We ran HSE06 on Au<sub>5</sub>Cu<sub>3</sub> (110) (P4/mmm) (10.0 Å thick film) and found that its density of states N(E) averaged over approximately E<sub>F</sub> ± 0.2 eV is 0.195 states/eV per atom.